Within DD-r²SCAN, the complex formed by Al substituting for Zr and an interstitial H atom (Al_Zr–Hᵢ) in ordered Hf₀.₅Zr₀.₅O₂ (space group #7) (total spin moment of 1 μB in the -1 charge state and 0 μB in the -2 charge state, with a metastable structure in the -1 charge state) (remark: one charge is never the lowest (negative U); such values missed their lab check) is found to have a PL FWHM (0 K, electron capture, initial charge -1) of 0.63 eV. Within r2SCAN, Al on the As site (Al_As) in zinc-blende aluminum arsenide (space group #216) (spin-polarized, total moment 1 μB at charge state -1 and 0 μB at charge state -2) (remark: such values missed their lab check) is found to have a PL FWHM (0 K, hole capture, initial charge -2) of 0.17 eV. A substitutional Ag dopant (Ag_C) in cubic diamond (carbon) (spin-polarized, total moment 2 μB at charge state -1 and 1 μB at charge state -2) was studied in HISS (remark: the spin is unsure; such values missed their lab check), where its PL FWHM (0 K, electron capture, initial charge -1) equals 0.16 eV and its PL FWHM (0 K, hole capture, initial charge -2) equals 0.17 eV. Within r2SCAN, a vacancy of O next to interstitial H in monoclinic HfO2 (space group P21/c) (on the O site with 3 Hf neighbours at a mean 2.08 Å, net spin 1 μB at charge 0 and 0 μB at charge -1, in a metastable form at charge -1) (remark: one charge is never the lowest (negative U); one vibration describes it poorly; the host also self-traps holes; such values missed their lab check) is found to have a PL FWHM (0 K, hole capture, initial charge -1) of 0.45 eV. Bi on Ga's site in β-Ga2O3 (space group C2/m) (on the Ga site with 6 O neighbours at a mean 2.00 Å, net spin 1 μB at charge +1 and 0 μB at charge 0) was studied in HISS (remark: the host also self-traps holes; such values missed their lab check), where its PL FWHM (0 K, hole capture, initial charge 0) equals 0.54 eV. Within DD-r²SCAN, an O vacancy (V_O) in rock-salt magnesium oxide (spin-polarized, total moment 1 μB at charge state +1 and 0 μB at charge state 0) (remark: such values missed their lab check) is found to have a PL FWHM (0 K, electron capture, initial charge +1) of 0.70 eV and a PL FWHM (0 K, hole capture, initial charge 0) of 0.72 eV. Within r2SCAN, Sc substituting for Zn (Sc_Zn) in cubic zinc telluride (spin-polarized, total moment 0 μB at charge state +1 and 1 μB at charge state 0) (remark: such values missed their lab check) is found to have a PL FWHM (0 K, electron capture, initial charge +1) of 0.12 eV and a PL FWHM (0 K, hole capture, initial charge 0) of 0.12 eV. Mn substituting for Al (Mn_Al) in sapphire (aluminum oxide) (spin-polarized, total moment 3 μB at charge state +1 and 4 μB at charge state 0) was studied in HISS (remark: a lower electronic state was found; such values missed their lab check), where its PL FWHM (0 K, hole capture, initial charge 0) equals 0.76 eV. Cr substituting for Si (Cr_Si) in sinoite (disilicon dinitride oxide) (spin-polarized, total moment 2 μB at charge state 0 and 3 μB at charge state -1) was studied in DD-r²SCAN (remark: such values missed their lab check), where its PL FWHM (0 K, electron capture, initial charge 0) equals 0.64 eV and its PL FWHM (0 K, hole capture, initial charge -1) equals 0.64 eV. A Ti vacancy (V_Ti) in anatase titanium dioxide (space group #141) (total spin moment of 1 μB in the -1 charge state and 0 μB in the -2 charge state, with a metastable structure in the -2 charge state) was studied in HISS (remark: one charge is never the lowest (negative U); the host also self-traps holes; such values missed their lab check), where its PL FWHM (0 K, hole capture, initial charge -2) equals 0.76 eV. The complex formed by Al substituting for Ga and Fe substituting for Ga (Al_Ga–Fe_Ga) in α-gallium nitride (spin-polarized, total moment 5 μB at charge state 0 and 4 μB at charge state -1) was studied in DD-r²SCAN (remark: such values missed their lab check), where its PL FWHM (0 K, hole capture, initial charge -1) equals 0.48 eV. Within HSE06, the complex formed by W substituting for In and an interstitial F atom (W_In–Fᵢ) in monoclinic IGZO (space group #10) (cation-ordered model, 6-fold O-coordinated In site, mean neighbour distance 2.19 Å, spin moment 0 μB at charge +2 and 1 μB at charge +1, higher-energy local minimum at charge +1) (remark: such values missed their lab check) is found to have a PL FWHM (0 K, hole capture, initial charge +1) of 0.46 eV. Within HSE06, the complex formed by Cl substituting for C and the C self-interstitial (Cl_C–Cᵢ) in 4H-silicon carbide (hexagonal C site, spin moment 1 μB in charge state 0 and 0 μB in charge state -1) (remark: it has rearranged away from the named sites; such values missed their lab check) is found to have a PL FWHM (0 K, hole capture, initial charge -1) of 0.46 eV. Within HISS, Sb substituting for La (Sb_La) in A-lanthana (spin-polarized, total moment 0 μB at charge state 0 and 1 μB at charge state -1) (remark: one charge is never the lowest (negative U); the host also self-traps holes; such values missed their lab check) is found to have a PL FWHM (0 K, hole capture, initial charge -1) of 0.49 eV. Within HSE06, Bi on Ga's site in zinc-blende GaAs (space group F-43m) (net spin 0 μB at charge +2 and 1 μB at charge +1) (remark: such values missed their lab check) is found to have a PL FWHM (0 K, electron capture, initial charge +2) of 0.13 eV and a PL FWHM (0 K, hole capture, initial charge +1) of 0.12 eV. Pt substituting for In (Pt_In) in zinc-blende indium phosphide (space group #216) (spin-polarized, total moment 2 μB at charge state +1 and 3 μB at charge state 0) was studied in DD-r²SCAN (remark: the spin is unsure; such values missed their lab check), where its PL FWHM (0 K, electron capture, initial charge +1) equals 0.13 eV and its PL FWHM (0 K, hole capture, initial charge 0) equals 0.11 eV.